According to r2SCAN meta-GGA, SrLaGaO$_4$ (strontium lanthanum gallate) (space group P2$_1$2$_1$2$_1$) has a r2SCAN electronic dielectric constant of 3.83. When SrLaGaO4 (tetragonal, I4/mmm) is measured, the electronic permittivity is 4.02 (along c, infrared reflectance). At the r2SCAN meta-GGA level, Ni13Ir3 (space group Amm2) shows an E$_{form}$ of 0.0 eV per atom.